tetragonal Zn3BeTe4 (I-42m) by HSE → calculated minimum vertical gap between the valence and conduction bands 2.72 eV, calculated fundamental gap including spin–orbit effects 2.41 eV
TlCdI3 (Pnma) by r2SCAN+rVV10 → volume per atom 36.1 Å³/atom
KAsSe2 (Cc) by r²SCAN → crystal density 3.53 g/cc, energy relative to competing phases -20 meV/atom, energy of cohesion 2.92 eV atom⁻¹
triclinic Y11CrF36 (P1) by r²SCAN → bulk modulus K 115 GPa
monoclinic La(CN2)Cl (P21/m) by r2SCAN+rVV10 → crystal density 4.50 g/cc, energy relative to competing phases -65 meV/atom, energy of cohesion 6.10 eV atom⁻¹
tetragonal Ni4Pt4Ga (I4/mmm) by r²SCAN → calculated VBM–CBM gap 0.00 eV
triclinic Ag16TiSi7S24 (P1) by G0W0@r2SCAN, before the exciton → calculated G0W0 band gap without excitonic effects 2.50 eV
(11-20) rhombohedral Na2TlGdCl6 surface (R-3) by r²SCAN → surface formation energy 0.17 J m⁻²